{"compound": "Fe3Pb", "space_group": "P6_3/mmc", "method": "PBEsol+SOC", "mean density of states in a window of roughly ±0.2 eV centred on E_F [states/eV per atom]": 0.632, "maximum site-projected spin moment [μB]": 2.488, "max. abs. orbital moment on a single atom [μB]": 0.082}
{"compound": "Ba2IrO4", "space_group": "I4/mmm", "method": "PET-MAD-S 1.6 (machine-learned potential)", "remark": "without LO-TO splitting", "maximum zone-center phonon frequency (no LO-TO splitting) [cm-1]": 560}